DFT results

compound & theory & remark & decadic logarithm of the forward rate coefficient in s⁻¹ at 200 °C & decadic logarithm of the forward rate coefficient in s⁻¹ at 300 °C & decadic logarithm of the forward rate coefficient in s⁻¹ at 400 °C & base-10 logarithm of the per-site reverse rate constant in s⁻¹ at 300 °C and unit coverages \\
\hline
reaction MoH2(Cp)* → MoH2* + (Cp)* on Mo(111) & harmonic transition-state theory on rev-vdW-DF2 & this method missed its lab check on barriers & 4.8 & 6.1 & 7.1 & 6.2 \\
CH2CH* → C2H2* + H* on Ru(10-11) & harmonic transition-state theory on r2SCAN+rVV10//rev-vdW-DF2 & the same calculation in rev-vdW-DF2 missed its lab check on barriers & 12.9 & 12.9 & 12.9 & 5.3 \\